Relaxed structures from a DFT study of Sn substituting for Si at the coincidence interface of Si-terminated CoSi2(111) with Ru(0001)

They can include metastable forms and reference structures, such as a clean host or a free molecule. Learned potentials proposed many of the starting structures, and made any amorphous part.

A periodic cell (Co35Ru52Si69Sn), relaxed in r2SCAN with the first 34 atoms held:
157
Lattice="9.3964 3.255 0 -7.5171 6.51 0 5.6379 -1.085 23.7908" pbc="T T T"
Ru 3.912 2.855 18.976
Ru 2.38 4.944 18.976
Ru 4.955 5.226 18.976
Ru 8.289 0.727 19.127
Ru 1.214 2.445 19.085
Ru 6.659 3.095 19.085
Ru 12.126 3.571 19.127
Ru 7.745 5.472 19.127
Ru 3.374 7.486 19.085
Ru 5.478 0.576 19.239
Ru -0.377 4.727 19.239
Ru 6.146 7.722 19.239
Ru 9.387 3.257 19.702
Si 7.393 1.989 21.032
Si 11.482 2.164 21.032
Si -1.889 5.427 21.043
Si 9.285 5.617 21.032
Si 3.792 1.95 21.06
Si 1.656 5.5 21.06
Si 5.798 5.575 21.06
Co 3.749 4.342 21.362
Co 9.461 1.158 21.522
Co 7.531 4.242 21.522
Co 11.167 4.371 21.522
Co 5.596 1.034 21.928
Co -0.04 4.396 21.928
Co 5.69 7.596 21.928
Si 1.897 3.27 22.482
Si 5.603 3.274 22.482
Si 9.387 3.257 22.494
Si 3.747 6.482 22.482
Si 7.528 0.05 22.628
Si 13.093 3.25 22.628
Si 7.539 6.47 22.628
Si -1.888 5.432 0.119
Si 3.772 2.189 0.165
Si 1.872 5.408 0.168
Si 5.61 5.443 0.166
Si -0.009 2.18 0.36
Si -5.644 5.436 0.361
Si -0.004 8.686 0.361
Co -3.722 4.334 0.965
Co 3.751 4.346 0.953
Co -0.023 4.394 0.966
Co -1.918 7.569 0.966
Co 1.913 1.119 1.07
Co 7.469 4.37 1.07
Co 1.875 7.554 1.072
Si 5.599 3.24 1.766
Si -1.872 3.288 1.802
Si 1.866 3.303 1.767
Si 9.39 3.262 1.805
Si -3.75 6.489 1.795
Si -0.035 6.518 1.805
Si 3.787 6.499 1.773
Si 1.886 1.101 3.348
Si -3.76 4.348 3.293
Si -0.008 4.363 3.294
Si 3.757 4.354 3.274
Si 7.519 4.367 3.348
Si -1.884 7.609 3.293
Si 1.872 7.602 3.351
Co -1.886 3.284 4.093
Co 1.879 3.285 4.051
Co 5.631 3.279 4.051
Co 9.396 3.269 4.083
Co -3.747 6.513 4.082
Co -0.014 6.518 4.097
Co 3.757 6.507 4.062
Si 0.001 2.194 4.809
Si 3.758 2.187 4.818
Si 7.506 2.185 4.809
Si 3.763 8.684 4.805
Si -1.883 5.438 4.881
Si 1.873 5.436 4.861
Si 5.635 5.442 4.861
Si 1.898 3.28 6.34
Si 5.637 3.304 6.337
Si 3.745 6.509 6.345
Si -1.91 3.29 6.378
Si 9.404 3.276 6.354
Si -3.725 6.542 6.367
Si 0.002 6.496 6.38
Co -0.005 2.249 7.091
Co 3.79 2.216 7.093
Co 7.489 2.17 7.094
Co 3.82 8.665 7.087
Co -1.878 5.434 7.213
Co 1.876 5.41 7.2
Co 5.606 5.462 7.202
Si 1.854 1.089 7.784
Si 7.513 4.356 7.803
Si 1.889 7.613 7.799
Si 5.648 1.068 7.935
Si 3.755 4.417 7.917
Si 0.004 4.397 8.018
Si 5.679 7.588 8.013
Si 7.456 2.113 9.337
Si -0.065 2.276 9.319
Si 3.869 8.663 9.32
Si -1.879 5.443 9.479
Si 5.594 5.42 9.512
Si 1.922 5.455 9.508
Sn 3.749 2.285 9.561
Co 1.662 1.008 10.045
Co 7.566 4.292 10.028
Co 1.923 7.744 10.016
Co 5.63 0.959 10.54
Co -0.025 4.485 10.479
Co 5.752 7.58 10.476
Co 3.755 4.513 10.712
Si 3.466 -0.011 11.018
Si 5.984 3.168 11.043
Si 7.614 6.327 10.957
Si 0.202 6.737 10.987
Si 3.686 6.819 10.973
Si 1.531 2.998 11.067
Si 9.33 3.248 11.06
Ru -1.891 5.42 12.367
Ru 1.356 0.955 12.761
Ru 7.841 3.971 12.771
Ru 2.013 8.069 12.751
Ru 4.129 1.194 12.924
Ru 6.731 1.425 12.896
Ru -0.284 3.217 12.885
Ru 0.834 5.577 12.932
Ru 6.29 6.237 12.922
Ru 4.77 8.352 12.887
Ru 2.549 3.461 13.033
Ru 5.103 3.747 13.042
Ru 3.579 5.83 13.037
Ru 2.743 0.241 14.929
Ru 9.382 3.252 14.885
Ru 7.795 5.516 14.938
Ru 0.707 7.257 14.936
Ru 5.506 0.449 14.973
Ru 1.115 2.446 14.951
Ru 3.917 2.692 15.04
Ru 6.699 3.004 14.956
Ru -0.497 4.76 14.978
Ru 2.243 5.01 15.04
Ru 5.082 5.316 15.04
Ru 3.421 7.569 14.956
Ru 6.238 7.806 14.966
Ru 9.505 1.721 17.049
Ru 2.413 3.371 16.972
Ru 5.25 3.672 16.971
Ru 7.993 3.919 17.048
Ru 10.655 4.128 17.047
Ru 3.575 5.984 16.973
Ru 4.072 1.116 17.065
Ru 6.792 1.421 17.088
Ru -0.304 3.163 17.087
Ru -1.891 5.426 17.135
Ru 0.794 5.672 17.064
Ru 6.376 6.236 17.062
Ru 4.753 8.439 17.087

A periodic cell (Co35Ru52Si69Sn), relaxed in r2SCAN with the first 34 atoms held:
157
Lattice="9.3964 3.255 0 -7.5171 6.51 0 5.6379 -1.085 23.7908" pbc="T T T"
Ru 3.912 2.855 18.976
Ru 2.38 4.944 18.976
Ru 4.955 5.226 18.976
Ru 8.289 0.727 19.127
Ru 1.214 2.445 19.085
Ru 6.659 3.095 19.085
Ru 12.126 3.571 19.127
Ru 7.745 5.472 19.127
Ru 3.374 7.486 19.085
Ru 5.478 0.576 19.239
Ru -0.377 4.727 19.239
Ru 6.146 7.722 19.239
Ru 9.387 3.257 19.702
Si 7.393 1.989 21.032
Si 11.482 2.164 21.032
Si -1.889 5.427 21.043
Si 9.285 5.617 21.032
Si 3.792 1.95 21.06
Si 1.656 5.5 21.06
Si 5.798 5.575 21.06
Co 3.749 4.342 21.362
Co 9.461 1.158 21.522
Co 7.531 4.242 21.522
Co 11.167 4.371 21.522
Co 5.596 1.034 21.928
Co -0.04 4.396 21.928
Co 5.69 7.596 21.928
Si 1.897 3.27 22.482
Si 5.603 3.274 22.482
Si 9.387 3.257 22.494
Si 3.747 6.482 22.482
Si 7.528 0.05 22.628
Si 13.093 3.25 22.628
Si 7.539 6.47 22.628
Si -1.89 5.428 0.119
Si 3.77 2.186 0.167
Si 1.87 5.404 0.168
Si 5.607 5.439 0.168
Si -0.014 2.173 0.36
Si -5.647 5.433 0.361
Si -0.007 8.681 0.36
Co -3.725 4.332 0.964
Co 3.748 4.341 0.957
Co -0.025 4.386 0.965
Co -1.92 7.564 0.965
Co 1.908 1.115 1.07
Co 7.463 4.362 1.069
Co 1.874 7.55 1.069
Si 5.595 3.232 1.775
Si -1.877 3.28 1.794
Si 1.863 3.297 1.774
Si 9.386 3.256 1.805
Si -3.755 6.486 1.793
Si -0.038 6.511 1.795
Si 3.785 6.494 1.774
Si 1.871 1.096 3.347
Si -3.767 4.344 3.293
Si -0.01 4.347 3.292
Si 3.749 4.343 3.279
Si 7.502 4.343 3.347
Si -1.891 7.598 3.293
Si 1.873 7.595 3.347
Co -1.895 3.26 4.08
Co 1.876 3.27 4.064
Co 5.614 3.258 4.065
Co 9.386 3.258 4.082
Co -3.766 6.517 4.078
Co -0.009 6.508 4.08
Co 3.755 6.5 4.063
Si -0.008 2.179 4.811
Si 7.499 2.17 4.81
Si -1.891 5.428 4.821
Si 3.753 8.675 4.81
Si 3.747 2.177 4.861
Si 1.873 5.425 4.861
Si 5.623 5.424 4.861
Si -1.923 3.256 6.361
Si 1.899 3.264 6.351
Si 5.609 3.283 6.353
Si 9.387 3.259 6.358
Si -3.754 6.546 6.36
Si 0.011 6.487 6.361
Si 3.738 6.486 6.35
Co -0.011 2.217 7.095
Co 7.47 2.152 7.095
Co -1.89 5.429 7.084
Co 3.786 8.662 7.094
Co 3.762 2.214 7.202
Co 1.898 5.395 7.201
Co 5.585 5.42 7.202
Si 1.864 1.084 7.808
Si 7.512 4.339 7.807
Si 1.869 7.603 7.807
Si 5.603 1.133 7.912
Si 0.042 4.341 7.912
Si 5.6 7.553 7.913
Si 3.748 4.342 8.072
Si 7.441 2.117 9.351
Si -0.028 2.259 9.351
Si 3.83 8.656 9.35
Si 3.744 2.196 9.497
Sn -1.89 5.429 9.496
Si 1.89 5.422 9.495
Si 5.609 5.415 9.496
Co 1.784 1.053 10.025
Co 7.577 4.29 10.025
Co 1.879 7.689 10.024
Co 5.529 1.122 10.559
Co 3.747 4.344 10.621
Co 0.069 4.411 10.558
Co 5.645 7.496 10.558
Si 1.744 3.039 10.946
Si 5.876 3.26 10.944
Si 3.619 6.729 10.944
Si 3.465 0.022 11.033
Si 9.384 3.257 10.978
Si 7.63 6.261 11.033
Si 0.148 6.746 11.033
Ru -1.89 5.43 12.389
Ru 1.369 0.962 12.743
Ru 7.862 3.975 12.741
Ru 2.01 8.091 12.742
Ru 4.131 1.211 12.941
Ru 6.717 1.462 12.899
Ru -0.232 3.212 12.899
Ru 0.845 5.574 12.942
Ru 6.268 6.242 12.943
Ru 4.757 8.353 12.899
Ru 2.543 3.457 13.032
Ru 5.118 3.743 13.031
Ru 3.583 5.829 13.031
Ru 2.74 0.242 14.934
Ru 9.386 3.257 14.869
Ru 7.803 5.517 14.935
Ru 0.704 7.264 14.935
Ru 5.51 0.455 14.972
Ru 1.125 2.44 14.951
Ru 3.919 2.705 15.043
Ru 6.708 3.019 14.951
Ru -0.497 4.76 14.974
Ru 2.248 5.012 15.044
Ru 5.079 5.306 15.044
Ru 3.414 7.566 14.95
Ru 6.234 7.812 14.972
Ru 9.504 1.724 17.047
Ru 2.412 3.373 16.974
Ru 5.256 3.67 16.974
Ru 7.997 3.922 17.045
Ru 10.654 4.126 17.047
Ru 3.576 5.986 16.975
Ru 4.073 1.118 17.062
Ru 6.793 1.426 17.085
Ru -0.302 3.164 17.085
Ru -1.89 5.428 17.139
Ru 0.794 5.674 17.062
Ru 6.377 6.236 17.061
Ru 4.752 8.44 17.086

A periodic cell (Co35Ru52Si69Sn), relaxed in r2SCAN with the first 34 atoms held:
157
Lattice="9.3964 3.255 0 -7.5171 6.51 0 5.6379 -1.085 23.7908" pbc="T T T"
Ru 3.912 2.855 18.976
Ru 2.38 4.944 18.976
Ru 4.955 5.226 18.976
Ru 8.289 0.727 19.127
Ru 1.214 2.445 19.085
Ru 6.659 3.095 19.085
Ru 12.126 3.571 19.127
Ru 7.745 5.472 19.127
Ru 3.374 7.486 19.085
Ru 5.478 0.576 19.239
Ru -0.377 4.727 19.239
Ru 6.146 7.722 19.239
Ru 9.387 3.257 19.702
Si 7.393 1.989 21.032
Si 11.482 2.164 21.032
Si -1.889 5.427 21.043
Si 9.285 5.617 21.032
Si 3.792 1.95 21.06
Si 1.656 5.5 21.06
Si 5.798 5.575 21.06
Co 3.749 4.342 21.362
Co 9.461 1.158 21.522
Co 7.531 4.242 21.522
Co 11.167 4.371 21.522
Co 5.596 1.034 21.928
Co -0.04 4.396 21.928
Co 5.69 7.596 21.928
Si 1.897 3.27 22.482
Si 5.603 3.274 22.482
Si 9.387 3.257 22.494
Si 3.747 6.482 22.482
Si 7.528 0.05 22.628
Si 13.093 3.25 22.628
Si 7.539 6.47 22.628
Si -1.889 5.428 0.122
Si 3.771 2.185 0.168
Si 1.869 5.404 0.169
Si 5.607 5.44 0.168
Si -0.012 2.173 0.362
Si -5.647 5.431 0.363
Si -0.008 8.681 0.362
Co -3.724 4.33 0.969
Co 3.748 4.341 0.955
Co -0.024 4.387 0.969
Co -1.921 7.564 0.969
Co 1.911 1.112 1.071
Co 7.464 4.365 1.071
Co 1.871 7.549 1.071
Si 5.595 3.233 1.774
Si -1.876 3.282 1.808
Si 1.864 3.295 1.773
Si 9.386 3.256 1.803
Si -3.753 6.485 1.806
Si -0.039 6.511 1.807
Si 3.784 6.494 1.773
Si -3.765 4.342 3.298
Si -0.01 4.347 3.298
Si 3.75 4.343 3.277
Si -1.892 7.597 3.299
Si 1.863 7.59 3.35
Si 1.881 1.087 3.35
Si 7.504 4.354 3.35
Co -1.893 3.273 4.101
Co 1.881 3.264 4.061
Co 5.616 3.264 4.063
Co 9.386 3.257 4.079
Co -3.754 6.508 4.099
Co -0.021 6.501 4.101
Co 3.749 6.497 4.061
Si -0.005 2.18 4.805
Si 7.496 2.171 4.805
Si 3.753 8.671 4.805
Si 3.755 2.173 4.861
Si -1.89 5.427 4.889
Si 1.867 5.419 4.861
Si 5.622 5.431 4.861
Si 1.905 3.253 6.348
Si 5.613 3.294 6.35
Si 3.726 6.484 6.348
Si -1.927 3.279 6.386
Si 9.386 3.258 6.351
Si -3.732 6.537 6.386
Si -0.007 6.47 6.386
Co 7.461 2.147 7.085
Co -0.01 2.223 7.085
Co 3.792 8.656 7.084
Co 3.793 2.21 7.197
Co -1.89 5.428 7.221
Co 1.879 5.369 7.196
Co 5.573 5.449 7.199
Si 1.871 1.087 7.771
Si 7.505 4.342 7.771
Si 1.868 7.592 7.771
Si 5.601 1.066 8
Si 3.748 4.342 8.039
Si -0.016 4.373 7.998
Si 5.657 7.586 7.999
Si 7.445 2.097 9.323
Si -0.047 2.264 9.323
Si 3.843 8.669 9.323
Si 3.802 2.231 9.489
Si -1.89 5.428 9.488
Si 1.891 5.353 9.486
Si 5.549 5.447 9.489
Co 1.902 1.148 9.97
Co 7.435 4.343 9.971
Co 1.903 7.539 9.971
Co 5.57 1.014 10.463
Co -0.046 4.428 10.463
Co 5.718 7.586 10.464
Co 3.747 4.344 10.634
Si 1.706 3.117 10.923
Si 5.827 3.187 10.922
Sn 9.384 3.258 10.938
Si 3.705 6.723 10.922
Si 3.538 0.021 10.953
Si 7.593 6.324 10.953
Si 0.11 6.682 10.953
Ru -1.89 5.431 12.276
Ru 1.442 1.023 12.821
Ru 7.772 4.009 12.82
Ru 2.026 7.996 12.821
Ru 4.128 1.191 12.915
Ru 6.739 1.447 12.869
Ru -0.255 3.201 12.869
Ru 0.828 5.585 12.916
Ru 6.286 6.25 12.917
Ru 4.759 8.379 12.87
Ru 2.538 3.457 13.022
Ru 5.119 3.739 13.021
Ru 3.585 5.832 13.021
Ru 2.755 0.242 14.935
Ru 9.386 3.256 14.862
Ru 7.796 5.53 14.936
Ru 0.696 7.251 14.936
Ru 5.513 0.454 14.961
Ru 1.115 2.459 14.956
Ru 3.922 2.702 15.031
Ru 6.695 3.001 14.955
Ru -0.499 4.758 14.964
Ru 2.244 5.01 15.032
Ru 5.08 5.31 15.032
Ru 3.436 7.564 14.954
Ru 6.233 7.814 14.962
Ru 9.507 1.72 17.043
Ru 2.417 3.375 16.97
Ru 5.251 3.673 16.969
Ru 7.992 3.921 17.042
Ru 10.656 4.131 17.044
Ru 3.576 5.981 16.97
Ru 4.076 1.118 17.06
Ru 6.791 1.42 17.086
Ru -0.305 3.168 17.087
Ru -1.89 5.428 17.131
Ru 0.792 5.67 17.059
Ru 6.375 6.239 17.059
Ru 4.757 8.44 17.087

A periodic cell (Co35Ru52Si69Sn), relaxed in r2SCAN with the first 34 atoms held:
157
Lattice="9.3964 3.255 0 -7.5171 6.51 0 5.6379 -1.085 23.7908" pbc="T T T"
Ru 3.912 2.855 18.976
Ru 2.38 4.944 18.976
Ru 4.955 5.226 18.976
Ru 8.289 0.727 19.127
Ru 1.214 2.445 19.085
Ru 6.659 3.095 19.085
Ru 12.126 3.571 19.127
Ru 7.745 5.472 19.127
Ru 3.374 7.486 19.085
Ru 5.478 0.576 19.239
Ru -0.377 4.727 19.239
Ru 6.146 7.722 19.239
Ru 9.387 3.257 19.702
Si 7.393 1.989 21.032
Si 11.482 2.164 21.032
Si -1.889 5.427 21.043
Si 9.285 5.617 21.032
Si 3.792 1.95 21.06
Si 1.656 5.5 21.06
Si 5.798 5.575 21.06
Co 3.749 4.342 21.362
Co 9.461 1.158 21.522
Co 7.531 4.242 21.522
Co 11.167 4.371 21.522
Co 5.596 1.034 21.928
Co -0.04 4.396 21.928
Co 5.69 7.596 21.928
Si 1.897 3.27 22.482
Si 5.603 3.274 22.482
Si 9.387 3.257 22.494
Si 3.747 6.482 22.482
Si 7.528 0.05 22.628
Si 13.093 3.25 22.628
Si 7.539 6.47 22.628
Si -1.882 5.429 0.122
Si 3.778 2.186 0.169
Si 1.878 5.405 0.169
Si 5.615 5.442 0.169
Si -0.003 2.175 0.361
Si -5.637 5.433 0.362
Si 0.002 8.682 0.362
Co -3.716 4.334 0.969
Co 3.759 4.344 0.956
Co -0.014 4.388 0.968
Co -1.911 7.565 0.97
Co 1.921 1.115 1.072
Co 7.474 4.365 1.07
Co 1.882 7.549 1.07
Si 5.607 3.234 1.775
Si -1.865 3.284 1.799
Si 1.877 3.299 1.771
Si 9.398 3.256 1.801
Si -3.743 6.488 1.808
Si -0.027 6.512 1.805
Si 3.795 6.497 1.777
Si -3.747 4.35 3.3
Si 3.777 4.349 3.28
Si 0.013 4.351 3.295
Si 7.526 4.35 3.348
Si -1.871 7.598 3.301
Si 1.903 1.089 3.351
Si 1.889 7.586 3.35
Co 9.412 3.248 4.074
Co -1.875 3.274 4.085
Co 1.911 3.273 4.057
Co 5.641 3.263 4.065
Co -3.735 6.515 4.103
Co 0.003 6.503 4.098
Co 3.777 6.504 4.067
Si 0.019 2.178 4.761
Si 7.523 2.173 4.812
Si 3.777 8.675 4.829
Si 3.78 2.179 4.872
Si -1.869 5.426 4.877
Si 1.899 5.426 4.866
Si 5.648 5.431 4.864
Si -1.899 3.269 6.375
Si 1.951 3.264 6.351
Si 5.648 3.284 6.352
Si 9.425 3.25 6.355
Si -3.701 6.546 6.388
Si 0.023 6.489 6.375
Si 3.771 6.503 6.361
Co 0.033 2.206 6.984
Co 7.503 2.139 7.098
Co 3.832 8.671 7.122
Co 3.83 2.219 7.216
Co -1.872 5.429 7.202
Co 1.925 5.398 7.203
Co 5.614 5.443 7.199
Si 1.964 1.072 7.837
Si 7.492 4.306 7.803
Si 1.91 7.607 7.813
Si 0.024 4.437 7.904
Si 5.651 1.065 8.008
Si 5.682 7.577 8.015
Si 3.78 4.354 8.056
Si 7.518 2.121 9.345
Sn 0.009 2.244 9.369
Si 3.865 8.712 9.373
Si 3.843 2.214 9.499
Si -1.842 5.402 9.469
Si 1.922 5.445 9.499
Si 5.627 5.405 9.483
Co 1.958 7.692 10.031
Co 7.483 4.243 10.099
Co 1.996 1.092 10.176
Co 5.639 0.98 10.449
Co -0.003 4.534 10.545
Co 5.758 7.532 10.456
Co 3.8 4.365 10.627
Si 3.681 -0.069 10.939
Si 3.724 6.74 10.936
Si 5.836 3.135 10.96
Si 1.812 3.216 10.955
Si 9.422 3.231 10.993
Si 7.585 6.33 11.045
Si 0.211 6.758 11.007
Ru -1.896 5.431 12.346
Ru 1.318 0.968 12.801
Ru 7.864 3.964 12.754
Ru 2.004 8.087 12.754
Ru 4.077 1.19 12.889
Ru 6.712 1.451 12.872
Ru -0.242 3.217 12.891
Ru 0.831 5.573 12.941
Ru 6.248 6.233 12.942
Ru 4.76 8.374 12.869
Ru 5.107 3.74 13.03
Ru 3.574 5.83 13.025
Ru 2.532 3.457 13.063
Ru 2.731 0.244 14.917
Ru 5.491 0.452 14.942
Ru 6.7 3.011 14.942
Ru 9.373 3.252 14.884
Ru 7.792 5.517 14.927
Ru 0.69 7.26 14.929
Ru 3.418 7.567 14.944
Ru 1.108 2.446 14.966
Ru 3.929 2.687 15.04
Ru -0.505 4.759 14.979
Ru 2.24 5.02 15.048
Ru 5.064 5.304 15.044
Ru 6.224 7.813 14.961
Ru 9.501 1.717 17.043
Ru 2.417 3.372 16.972
Ru 5.254 3.668 16.972
Ru 7.987 3.92 17.044
Ru 3.572 5.99 16.976
Ru 4.07 1.111 17.06
Ru 6.785 1.423 17.083
Ru -0.31 3.165 17.087
Ru 10.649 4.125 17.053
Ru -1.896 5.431 17.13
Ru 0.786 5.674 17.062
Ru 6.372 6.235 17.059
Ru 4.748 8.44 17.082

A periodic cell (Co35Ru52Si69Sn), relaxed in r2SCAN with the first 34 atoms held:
157
Lattice="9.3964 3.255 0 -7.5171 6.51 0 5.6379 -1.085 23.7908" pbc="T T T"
Ru 3.912 2.855 18.976
Ru 2.38 4.944 18.976
Ru 4.955 5.226 18.976
Ru 8.289 0.727 19.127
Ru 1.214 2.445 19.085
Ru 6.659 3.095 19.085
Ru 12.126 3.571 19.127
Ru 7.745 5.472 19.127
Ru 3.374 7.486 19.085
Ru 5.478 0.576 19.239
Ru -0.377 4.727 19.239
Ru 6.146 7.722 19.239
Ru 9.387 3.257 19.702
Si 7.393 1.989 21.032
Si 11.482 2.164 21.032
Si -1.889 5.427 21.043
Si 9.285 5.617 21.032
Si 3.792 1.95 21.06
Si 1.656 5.5 21.06
Si 5.798 5.575 21.06
Co 3.749 4.342 21.362
Co 9.461 1.158 21.522
Co 7.531 4.242 21.522
Co 11.167 4.371 21.522
Co 5.596 1.034 21.928
Co -0.04 4.396 21.928
Co 5.69 7.596 21.928
Si 1.897 3.27 22.482
Si 5.603 3.274 22.482
Si 9.387 3.257 22.494
Si 3.747 6.482 22.482
Si 7.528 0.05 22.628
Si 13.093 3.25 22.628
Si 7.539 6.47 22.628
Si -1.889 5.426 0.119
Si 3.771 2.183 0.167
Si 1.871 5.402 0.167
Si 5.607 5.438 0.166
Si -0.012 2.171 0.36
Si -5.646 5.428 0.361
Si -0.007 8.678 0.36
Co -3.724 4.328 0.964
Co 3.75 4.338 0.955
Co -0.023 4.385 0.966
Co -1.919 7.561 0.967
Co 1.91 1.111 1.069
Co 7.464 4.361 1.069
Co 1.873 7.545 1.069
Si 5.596 3.23 1.773
Si -1.875 3.279 1.796
Si 1.865 3.294 1.769
Si 9.386 3.253 1.8
Si -3.753 6.482 1.795
Si -0.037 6.508 1.802
Si 3.785 6.49 1.772
Si 1.877 1.084 3.346
Si -3.765 4.338 3.292
Si -0.007 4.343 3.293
Si 3.753 4.336 3.277
Si 7.503 4.345 3.347
Si -1.89 7.591 3.295
Si 1.867 7.583 3.347
Co 9.385 3.249 4.073
Co -1.894 3.266 4.083
Co 1.882 3.26 4.056
Co 5.618 3.254 4.063
Co -3.759 6.506 4.084
Co -0.017 6.498 4.094
Co 3.754 6.49 4.06
Si -0.007 2.174 4.791
Si 7.498 2.163 4.811
Si 3.752 8.664 4.794
Si 3.753 2.17 4.858
Si -1.891 5.422 4.863
Si 1.871 5.414 4.859
Si 5.627 5.42 4.857
Si 9.39 3.243 6.342
Si 3.737 6.462 6.35
Si -1.919 3.271 6.367
Si 1.903 3.255 6.35
Si 5.618 3.277 6.352
Si -3.736 6.533 6.363
Si -0.001 6.465 6.378
Co 7.474 2.134 7.095
Co -0.015 2.214 7.062
Co 3.806 8.633 7.069
Co 3.788 2.199 7.193
Co -1.898 5.427 7.181
Co 1.882 5.373 7.193
Co 5.597 5.431 7.191
Si 1.872 1.066 7.748
Si 7.497 4.319 7.8
Si 1.881 7.592 7.793
Si 5.622 1.065 7.978
Si -0.024 4.371 7.999
Si 5.67 7.563 7.979
Si 3.76 4.343 8.055
Si -0.098 2.147 9.254
Si 7.471 2.123 9.337
Si 3.88 8.616 9.309
Si -1.932 5.453 9.428
Si 1.886 5.514 9.449
Si 3.813 2.147 9.452
Si 5.635 5.428 9.476
Co 1.777 0.949 9.944
Co 7.544 4.277 10.048
Co 1.93 7.725 10.024
Co -0.137 4.597 10.428
Co 5.561 0.998 10.475
Co 5.755 7.567 10.472
Co 3.851 4.415 10.565
Sn 1.7 3.124 10.902
Si 5.857 3.171 10.941
Si 3.703 6.77 10.949
Si 3.518 0.016 10.963
Si 9.378 3.28 11.007
Si 7.637 6.318 10.953
Si 0.172 6.777 10.998
Ru -1.911 5.443 12.372
Ru 2.014 8.091 12.738
Ru 1.353 0.94 12.781
Ru 7.859 3.968 12.755
Ru 4.116 1.198 12.926
Ru 6.712 1.446 12.876
Ru -0.302 3.23 12.902
Ru 0.827 5.582 12.931
Ru 6.292 6.238 12.91
Ru 4.769 8.372 12.867
Ru 5.119 3.739 13.022
Ru 3.572 5.823 13.019
Ru 2.571 3.462 13.158
Ru 2.745 0.238 14.929
Ru 6.706 3.012 14.947
Ru 9.384 3.252 14.88
Ru 7.794 5.515 14.932
Ru 0.698 7.261 14.926
Ru 3.424 7.567 14.94
Ru 5.504 0.451 14.966
Ru 1.1 2.438 14.964
Ru -0.502 4.768 14.979
Ru 5.08 5.314 15.029
Ru 6.232 7.807 14.955
Ru 3.96 2.686 15.059
Ru 2.237 5.047 15.056
Ru 9.505 1.717 17.041
Ru 2.417 3.376 16.97
Ru 5.264 3.681 16.975
Ru 7.995 3.917 17.047
Ru 3.583 5.991 16.975
Ru 4.074 1.109 17.068
Ru 6.792 1.427 17.086
Ru -0.308 3.169 17.09
Ru 10.656 4.121 17.051
Ru -1.893 5.427 17.133
Ru 0.785 5.679 17.068
Ru 6.374 6.236 17.058
Ru 4.751 8.439 17.084
